First-principles data

We ran DFT-PBEsol on KYRuH<sub>6</sub> in No. 216 (remark: without LO-TO splitting) and found that its top zone-centre optical mode is 1794 cm^-1.
We ran MACE-MPA-0 (machine-learned potential) on BaCu<sub>2</sub>P<sub>4</sub> in No. 70 (on the lattice of BaAu2P4) (remark: without LO-TO splitting) and found that its top zone-centre optical mode is 339 cm^-1.